Crystal & Space group & Method & Result \\
\hline
Mn1 S6 W1 Zn2 & P$\bar{3}$ & r²SCAN+rVV10 & volume 19.1 Å³ per atom \\
Cu2 Si1 Y1 & I4/mmm & r2SCAN & volume 17.3 Å³ per atom \\
CdAlSbSe & Pca21 & r²SCAN+rVV10 & bulk modulus 52 GPa \\
Ba4CuInBi4 & Pm & r2SCAN & volume 38.6 Å³ per atom \\